formula; functional; remark; ΔE_rxn (species adsorbed separately) [eV]
CH3CH2OH(a) → CH3CH2O(a) + H(a) on the Ru(0001) facet; optB88-vdW//rev-vdW-DF2; not checked against measurements; -0.70